Computed values

Task: estimate the DFT-PBEsol result for TiTa2C3 in P-3m1.
Answer: ΔH<sub>f</sub> -0.8 eV atom⁻¹

Q: What does Stillinger-Weber (force field) give for Cd<sub>2</sub>HgSSe<sub>2</sub> in I-4m2, tetragonal?
A: The lowest zone-center optical phonon frequency (negative if imaginary) is 68.55 1/cm.